Simulation summary

* ScAl3N4 (scandium aluminum nitride) (space group P3m1), (11-20) surface plane, film 4.8 angstroms in thickness: r²SCAN electron affinity χ 2.54 eV
* delta-Pd2Al3, neutral interstitial oxygen atom, 30-atom simulation cell: PBE mean density of states in a window of roughly ±0.4 eV centred on EF 0.234 states/eV per atom
* MnFeCo3Ni3 intermetallic (space group P-4m2), copper at the cobalt position (next to 4 Co, 4 Fe and 4 Ni), 16.7% Cu-doped: PBEsol mean density of states in a window of roughly ±0.4 eV centred on EF 1.104 states/eV per atom, electron spin polarization in an energy window around EF -13.57 %, net magnetic moment of the simulation cell (spin only) 21.87 μB, largest atomic spin magnetic moment 2.929 μB
* BST 50/50 (BaSrTi2O6) (space group Amm2), nitrogen at the oxygen position (site 1 of 4), on 1 of 18 sublattice sites: PBEsol substitution energy E_sub 5.15 eV